Simulation summary

When a substitutional C impurity at the O site (CO) in La2O2(O2) (C2/m) (atomic position 4i: 0.43, 0, 0.57) is calculated with DFT-HSE06, the (-/2-) charge transition level above the VBM is 4.29 eV and the (-/2-) charge transition level below the CBM is 0.99 eV.
We ran DFT-r2SCAN on the (0 1 0) face of red copper oxide (Cu2O) (Cmcm) (top layer Cu, then O, from the bulk band edges) and found that its EA is 3.79 eV. In the lab, Cu2O (Pn-3m) shows an electron affinity of 3.1 eV (approximate value).
When the (0 0 1) face of Sr2TmTaO6 (P21/c) (top layer 2 O, then TmTa and, on the other side, top layer O, then 2 Sr) is calculated with DFT-r2SCAN, the mean surface excess energy per unit area is 1.25 J/m², the height of occupied surface states above the valence-band maximum (VBM) is 0.88 eV and the mean direction-averaged surface stress (tensile positive) is 1.0 N/m.
When the (010) surface of LiSrBO3 (P21/c) (ending in O over Li) is calculated with DFT-r2SCAN, the specific surface energy is 0.92 J/m².
We ran r2SCAN+rVV10 on the (1 2 0) face of smirnite (Bi2O2(TeO3)) (top layer Te, then BiO) and found that its outward relaxation of surface Te atoms relative to the slab center is -0.38 Å.
We ran PBE0 on a defect pair of a substitutional Y impurity at the Al site and an Al monovacancy (YAl–VAl) in aluminium nitride (AlN) (remark: Y_Al–v_Al can rearrange into a lower defect) and found that its (0/-) charge transition level above the VBM is 2.06 eV, its (-/2-) charge transition level above the VBM is 2.66 eV and its (2-/3-) charge transition level above the VBM is 3.22 eV.
We ran r2SCAN+rVV10 with HSE06 band edges on a substitutional Pm impurity at the Ca site (PmCa) in Ca5Sn2As6 (Pbam) (at (x, y, z) = (0.13, 0.57, 0), Wyckoff 4g) (remark: further charges may be stable; 4f levels left out) and found that its (+/0) charge transition level above the VBM is 0.79 eV and its (+/0) charge transition level below the CBM is 0.01 eV.
When a defect pair of a substitutional Al impurity at the Si site and a N monovacancy (AlSi–VN) in sinoite (disilicon dinitride oxide) is calculated with PBE0 (remark: Al_Si–v_N can rearrange into a lower defect; v_N(0) can rearrange into a lower defect; v_N can rearrange into a lower defect), the binding energy (energy released on pairing) for (Al(Si)-V(N))^{-} formed from Al(Si)^{-} + V(N)^{0} is 0.57 eV.
We ran DFT-r2SCAN on the (10-10) face of AlTi4N3 (P63/mmc) (top layer AlTi2N2, then Ti4N2) and found that its specific surface energy is 2.66 J/m².
When a substitutional N impurity at the O site (NO) in bismite (bismuth sesquioxide) (4e (0.28, 0.2, 0.21)) is calculated with r2SCAN with HSE06 band edges, the (0/-) charge transition level above the VBM is 0.96 eV and the (0/-) charge transition level below the CBM is 2.41 eV.
When Ta2PtSe6 (C2/m) is calculated with r2SCAN+rVV10, the exfoliation energy (E_exf) is 22.5 meV/Å², the E_exfol/atom is 81 meV per atom, the monolayer DOS at E_F is 0.16 per eV per atom, the VB–CB overlap (monolayer) is 0.46 eV and the monolayer work function is 5.20 eV.
We ran r2SCAN+U+rVV10 on the (0 1 1) face of C14H28CoN2O12 (P-1) (top layer HO2, then H, from the bulk band edges) and found that its EA is 3.83 eV.
We ran DFT-r2SCAN on the (1 0 1) face of tetragonal pentatantalum trisilicide (top layer Si, then Ta) and found that its work function Φ is 4.44 eV.
We ran DFT-HSE06 on the (10-10) surface of NaBaPdH3 (P63/mmc) (ending in half a plane of Na over 2 H, from the bulk band edges) and found that its valence band maximum below the vacuum level is 3.22 eV.
We ran DFT-r2SCAN on the (10-11) face of La3YO6 (R-3) (top layer a half layer of Y, then O, from the bulk band edges) and found that its EA is -0.25 eV.
When a neutral Ge vacancy in Ag6GeO4(SO4) (I41/amd) (Ge-rich) is calculated with DFT-r2SCAN, the formation energy without structural relaxation is 9.92 eV.
We ran r2SCAN+rVV10 on Tm(OH)2Cl (Pnma) (remark: 4f levels left out) and found that its exfoliation energy (E_exf) is 50.8 meV/Å², its E_exfol/atom is 91 meV per atom, its monolayer ionization energy is 7.59 eV, its 1L electron affinity is 2.60 eV and its monolayer thickness between outermost atomic centers is 5.27 Å.
We ran DFT-r2SCAN on the (10-10) face of Sc3AgAl3Si2 (P-62m) (top layer Sc, then Si) and found that its direction-averaged surface stress (tensile positive) is 1.4 N/m.
We ran r2SCAN with HSE06 band edges on monazite-type lanthanum orthovanadate (remark: only lower bounds) and found that its p-type pinning energy E_pin(p) − E_VBM is 1.79 eV and its n-type doping limit (E_CBM − E_F) is 0.05 eV.
When Mg interstitial migration in ordered zinc-blende InGaAs2 (q = +2) is calculated with RPA+ on r2SCAN's orbitals, the diffusion barrier in the (0 0 1) plane is 0.87 eV.
We ran DFT-HSE06 on a defect pair of a substitutional S impurity at the C site and interstitial C (S(C)–C(i)) in 4H-carborundum (remark: S_C–C_i(+2) is lower with its parts further apart) and found that its total magnetic moment in charge state +2 is 0 μ_B.
When the (1 1 -1) face of monoclinic lanthanum scandium borate (C2/c) (top layer O, then 2 O) is calculated with DFT-r2SCAN, the height of occupied surface states above the valence-band maximum (VBM) is 0.44 eV, the onset of empty surface states below the bulk CB edge is 0.34 eV and the direction-averaged surface stress (tensile positive) is 1.7 N/m.
We ran DFT-r2SCAN on the (1 0 0) face of CaB3O5(OH) (Pna21) (top layer O, then H, from the bulk band edges) and found that its EA is 1.08 eV.
We ran DFT-r2SCAN on an isolated Ru impurity in gamma-titanium monoaluminide (remark: it replaces Al; with a chemical potential of -0.74 eV for the replaced atom) and found that its solution energy E_sol (elemental solute reference) is -0.97 eV.
We ran r2SCAN with HSE06 band edges on a substitutional La impurity at the Ba site (LaBa) in barium zinc niobium oxide (Ba3ZnNb2O9) (P-3m1) (position 1a, x/a = 0, y/b = 0, z/c = 0) (remark: further charges may be stable) and found that its no. of unpaired electrons for defect charge +1 is 0.00 and its no. of unpaired electrons for defect charge 0 is 1.
When the (10-14) face of huanghoite-(Ce) (BaCe(CO3)2F) (top layer O, then 2 O (out of CO2), a half layer of C, C (out of CO2), 2 O, F and O) is calculated with r2SCAN+U, the slab IP (E_vac minus highest occupied eigenvalue) is 5.11 eV and the direction-averaged surface stress (tensile positive) is 0.6 N/m.
We ran r2SCAN with HSE06 band edges on a substitutional Ca impurity at the Na site (CaNa) in trisodium arsenide (Na3As) (P63/mmc) (4f (1/3, 2/3, z) with z = 0.58) (remark: further charges may be stable) and found that its (+/0) charge transition level above the VBM is 0.73 eV and its (+/0) charge transition level below the CBM is 0.01 eV.
We ran r2SCAN+rVV10 with HSE06 band edges on interstitial Rb (Rb(i)) in Rb3Pr3P4S16 (P-1) (remark: further charges may be stable) and found that its no. of unpaired electrons for defect charge +1 is 0.00 and its no. of unpaired electrons for defect charge 0 is 1.
When a substitutional Si impurity at the Ge site (SiGe) in alpha-germanium(II) telluride (in the growth limit that most favours this defect) is calculated with r2SCAN+rVV10 with HSE06 band edges, the formation energy (E_F = E_g/2) is 0.69 eV.
When the (10-11) surface of SrZrN2 (R-3m) (ending in half a plane of Sr over N) is calculated with DFT-r2SCAN, the direction-averaged surface stress (tensile positive) is 1.3 N/m.
We ran DFT-r2SCAN on the (1 0 0) face of La3CuO2S3 (Pnma) (top layer S, then LaO, from the bulk band edges) and found that its EA is 3.48 eV.
When Al on S's site in BaAl4S7 (Pmn21) (site 4b at 0.25 0.17 0.03, in the growth that favours it most) is calculated with r2SCAN with HSE06 band edges (remark: further charges may be stable), the E_form at the VBM (q = +3) is -2.34 eV, the E_form at the VBM (q = +2) is -0.69 eV, the E_form at the VBM (q = +1) is 0.72 eV, the E_form at the VBM (q = 0) is 3.17 eV, the E_form at the VBM (q = -1) is 5.67 eV and the E_form at the VBM (q = -2) is 9.15 eV.